DFT results

[DFT (PBE)] TiC (titanium carbide) (P6_3mc, no. 186): computed lowest direct bandgap = 0.510 eV
[HSE06@PBE] GeZrO3 (Amm2, no. 38): computed lowest direct bandgap = 4.205 eV
[r2SCAN meta-GGA] CdHgZn2S4 (Cm): computed lowest direct bandgap = 1.287 eV
[HSE06@PBE] LaAgO2 (R-3m): computed lowest direct bandgap = 4.434 eV